1. the reaction PhEt* + O* → cyclo[C(CHCH3)CHCHCHCHCH]* + OH* on Mo(111), PhEt: ethylbenzene: RPBE//rev-vdW-DF2 (remark: not checked against measurements) reaction energy with each species adsorbed separately -0.10 eV
2. reaction RuO(dmpd)* → Ru(dmpd)* + O* on Ru(0001), dmpd: 2,4-dimethylpentadienyl: optB88-vdW//rev-vdW-DF2 (remark: this method puts whole depositions too far uphill) reaction energy with each species adsorbed separately -0.25 eV